Computed values

SrYAgSSe$_{2}$ [Cmcm]
functional: PBEsol
harmonic average of the effective mass of holes over crystal directions: 0.371 m0
polycrystalline shear modulus in the Voigt-Reuss-Hill approximation: 30.25 GPa
Hill-averaged Young's modulus: 76.85 GPa
Voigt-Reuss-Hill Poisson ratio ν$_{VRH}$: 0.270
aggregate compressional wave velocity V$_{P}$: 4.147 km s⁻¹

HfSSe [C2/c], sheet, 1 layer
functional: rev-vdW-DF2
harmonic average of the effective mass of holes over crystal directions: 0.217 m0